Calculated properties

* a-In2O3, O atom (bonded to 4 In; 2.88 Å from the defect) at an O vacancy holding one H (charge +1; as H on metal; the missing O was bonded to 3 In; nearest metals In at 2.3 Å, In at 2.7 Å, In at 2.8 Å, In at 2.8 Å and In at 3.6 Å): LAK on r²SCAN geometries (remark: such values missed their lab check; a learned potential made the glass) oxygen-17 quadrupolar coupling C_Q -2.04 MHz
* clean Ru(0001) surface, reaction [C3H9OSi]* + Hf(NMe2)4 → NMe2* + [C3H9OSi]Hf(NMe2)3* (Hf(NMe2)4 = tetrakis(dimethylamido)hafnium) at a full inhibitor layer of methoxytrimethylsilane (bound by SiMe3(OMe) → SiC4H11O* + ½ H2; 2.5 per nm²), 1.57 nm² cell: optB88-vdW//r²SCAN+rVV10 (remark: not checked against measurements) final-state energy with products adsorbed, relative to reactants at infinite separation 0.22 eV
* β-Si3N4 (space group P63/m), Mn on Si's site, charge -2, 5 unpaired electrons: DFT-PBEsol (remark: its small supercell probably lowers the symmetry) Mn–N distance to the 2 nearest N neighbors 1.95 Å, Mn–N bond-stretching stiffness for each of the 2 N atoms closest to Mn 10.6 eV/Å², Mn–N distance (3rd to 4th nearest N atoms) 1.96 Å, Mn–N bond-stretching force constant k (3rd–4th closest N atoms) 9.5 eV/Å²
* low-density a-InGaZnO4 model with ρ = 5.24 g·cm⁻³, O atom (bonded to 1 Ga and 2 Zn at 1.83 to 2.01 Å), defect-free, quenched sample 5: HSE06 on r²SCAN geometries (remark: such values missed their lab check; a learned potential made the glass) oxygen-17 quadrupolar coupling C_Q -4.74 MHz
* bcc Mo Σ7(321)[-111] symmetric tilt GB with Al solute, 1.08 solute atoms per nm²: RPBE (remark: the same calculation in r2SCAN missed its lab check) most negative segregation energy among the sites, from the most stable site in bulk Mo (negative = attractive) -0.34 eV
* otherwise clean Si(111)-2×2 with adatoms, reaction H* + H* → H2(g) (recombinative desorption) at an adatom and the nearest rest atom (Ge-H and Ge-H), 1.54 nm² cell: HSE06-D3(BJ)//r²SCAN+rVV10 (remark: r2SCAN+rVV10 missed its lab check on barriers; its electronic state is in doubt) activation energy barrier (Ea) 1.78 eV, ΔE‡_rev (adsorbed products) 0.62 eV
* a-In–Ga–Zn–O with cation ratio In:Ga:Zn = 1:3:6, O atom (bonded to 2 Ga and 1 Zn; 2.82 Å from the defect) at an O vacancy holding one H (charge -1; as H on metal; the missing O was bonded to 1 Ga and 3 Zn; nearest metals Ga at 1.7 Å, Zn at 2.0 Å, Zn at 2.7 Å, Zn at 3.1 Å and Zn at 3.2 Å): LAK on r²SCAN geometries (remark: such values missed their lab check; a learned potential made the glass; it may ionize in a larger cell; metals trap two of the electrons, and in HSE06 such forms are almost never as stable as charge +1) oxygen-17 quadrupolar coupling C_Q 5.41 MHz
* α-cristobalite SiO2(101) surface with 4.9 single silanol groups per nm², C atom (in C6H15HfN2; bonded to 2 H, N and C) of the adsorbed product of the step O-Hf(NEtMe)3* → O-Hf(NEtMe)(NMeCHMe)* + HNEtMe (earlier: Hf(NEtMe)4 binds at O-H and loses NEtMe as HNEtMe), coverage 0.61 per nm²: r²SCAN ΔSCF on r²SCAN+rVV10 geometries (remark: not checked against measurements; the product may have lower forms) EB(C 1s) − EB(C 1s of C bonded to 2 H, N and C in gas-phase Hf(NEtMe)4) -0.04 eV, initial-state part of the C 1s shift (relative to C bonded to 2 H, N and C in gaseous Hf(NEtMe)4) 0.44 eV, final-state (screening) part of the C 1s shift (relative to C bonded to 2 H, N and C in gaseous Hf(NEtMe)4) -0.48 eV
* otherwise adsorbate-free Ge(001)-(2×1), reaction H* + H* → H2(g) (recombinative desorption) at the two atoms of one dimer (Ge-H and Sn-H), 2.56 nm² cell: r²SCAN+rVV10 (remark: the surface rearranged as it relaxed) R(H-H) in the transition-state geometry, new bond 1.13 Å, TS bond length of the Ge–H bond that is cleaved 1.67 Å, TS bond length of the Sn–H bond that is cleaved 2.31 Å, lower bound on the TS imaginary frequency 1156 cm^-1
* one I atom filling a single Zr vacancy 4.3 Å beneath the Si-terminated (021) facet of ZrSi2, axes c < a < b, I relaxes off the site: rev-vdW-DF2 (remark: this method missed its lab check on pure metals; reference state: a host atom moved far off its site) segregation energy ΔE_seg referenced to a like site 4.6 Å beneath the surface (negative values favour this site) 0.75 eV
* the transition state of the gas-phase protolysis Al(CH3)3 + HI → Al(CH3)2I + CH4, singlet path: ωB97X-D3(BJ) r(Al–C) for the bond being broken 2.03 Å, Mayer bond order for the Al-C bond being cleaved 0.85, r(H–I) for the bond being broken 1.73 Å, Mayer bond order for the H-I bond being cleaved 0.69, forming Al–I bond length 2.88 Å, BO_Mayer(Al–I) of the forming bond 0.36
* Er-substituted m-phase HfO2 (P21/c) with an Er cation fraction of 12.5% and a compensating O-vacancy fraction of 3.12%, stress-free, one quasi-random Hf28Er4O62 cell: DFT (LDA) (remark: not checked against measurements) energy referenced to the polar Pca21 structure -22.4 meV per formula unit